DFT results

WRh3 on top of Ge(100) was studied in r2SCAN with HSE06 band edges (remark: this method failed its lab check), where its electron Schottky barrier equals 0.64 eV and its hole Schottky barrier equals 0.01 eV.

Within r2SCAN+rVV10 with HSE06 band edges, a monoclinic Nb2Se3(10-1) contact on C-type Lu2O3(100) (remark: this method failed a lab check: a barrier's change between two metals on one substrate) is found to have an electron Schottky barrier of 2.02 eV and a hole Schottky barrier of 3.69 eV.

Within r2SCAN with HSE06 band edges, La3Sn7 on top of Ge(110) (remark: this method failed its lab check) is found to have an electron Schottky barrier of 0.67 eV and a hole Schottky barrier of -0.01 eV.

Sn(100) on Nb2O5(100) (B-type pentoxide structure) was studied in r2SCAN+rVV10 with HSE06 band edges, where its electron Schottky barrier equals 0.35 eV.

Ti5Si3(10-11)/Si(001) contact with Ge dopant atoms on interfacial Si sites (1.69 × 10¹⁴ atoms per square centimeter) was studied in HSE06 (remark: an idealized interface; the same calculation in r2SCAN failed its lab check), where its electron barrier height equals 0.17 eV and its Φ_Bp equals 0.98 eV.

Within r2SCAN+rVV10 with HSE06 band edges, monolayer WS2 on Pd(111) (remark: this method failed a lab check: a barrier's change between two contacts, against spectra) is found to have an electron Schottky barrier of 1.051 eV and a hole Schottky barrier of 1.015 eV.

NbPtSi on top of SiGe(110) was studied in r2SCAN with HSE06 band edges (remark: this method failed its lab check), where its electron Schottky barrier equals 0.84 eV and its hole Schottky barrier equals 0.19 eV.

Pm-3m NiAl(110) on P63/mmc WS2(0001) was studied in r2SCAN+rVV10 with HSE06 band edges (remark: this method failed a lab check: a barrier's change between two metals on one substrate), where its electron Schottky barrier equals 0.69 eV and its hole Schottky barrier equals 0.81 eV.